cubic diamond (carbon), substitutional Au dopant (Au_{C}), charge -1, spin 1, about C3v symmetry; DD-PBE0 on HSE06 geometries; net spin on all the Au atoms 0.48 electrons; net spin on all the C atoms 1.52 electrons